{"compound": "thermal ALD of CoSi2 on Si-terminated CoSi2(111) from CoCp(CO)2, then SiH3CH3", "system": "doses: 10 Pa for 2 s then 100 Pa for 10 s, with 5 s purges", "method": "a mean-field microkinetic model on optB88-vdW//rev-vdW-DF2 (worse than guessing on published processes)", "remark": "this model missed its lab check; growth from the precursor alone may be false; the model has no sink for the precursor's carbon, so any that stays limits growth; no growth of CoSi2, with solid C favoured; that may be false, as this functional puts deposition too far uphill; not yet steady", "net GPC (Co, 200 °C) [atoms/nm²]": 0.00, "net GPC (Si, 200 °C) [atoms/nm²]": 0.00}
{"compound": "thermal ALD of CoSi on Co/Si-terminated CoSi(100) from CoCp(CO)2, then Si2H6", "system": "doses: 10 Pa for 2 s then 100 Pa for 10 s, with 5 s purges", "method": "a mean-field microkinetic model on rev-vdW-DF2 (worse than guessing on published processes)", "remark": "this model missed its lab check; growth from the precursor alone may be false; the model has no sink for the precursor's carbon, so any that stays limits growth; no growth of CoSi, with solid C favoured; that may be false, as this functional puts deposition too far uphill; not yet steady", "net GPC (Co, 300 °C) [atoms/nm²]": 0.011, "net GPC (Si, 300 °C) [atoms/nm²]": 0.021}